DFT results

Crystal & System & Functional & Remark & Change in ionization potential relative to the bare film (from the bulk VBM, averaged over both surfaces) [eV] \\
\hline
substrate-free HfO₂ film with a thickness of 6 cation layers, cut parallel to the (010) plane of the polar Pca21 crystal & polar axis c, with 2 NH3 taken up on each face per 26 Å² cell & one-shot HSE06 on r2SCAN+rVV10 orbitals and geometries & not checked against measurements; the bare film is only metastable; sensitive to the arrangement of H & -3.34 \\
a free-standing (100) film of 6 cation layers cut from body-centred tetragonal (P42/mnm) ZnO & indexed on a 5.5 × 5.5 × 3.3 Å cell, 2×1 cell, with 2 HF taken up on each face per 36 Å² cell & one-shot HSE06 on r2SCAN+rVV10 orbitals and geometries & not checked against measurements; sensitive to the arrangement of H & 1.01 \\